Computed values

The band of the bend of SiH bonded to C and two Si (mixed with the C-Si stretch of SiH2 bonded to C and Si; skeletal bend at C bonded to four Si; the 2nd highest in wavenumber of 3 such; one mode per cell) at the reacting site after the step Si2H6(g) → Si2H5* + H* (at the two atoms of one dimer (bare Si and bare C)) on bare Si(001)-2×1 (computational cell 2.4 nm² in area) was studied in r2SCAN+rVV10 (remark: the product may have lower forms), where its weight of the assigned motion in the band equals 42 %.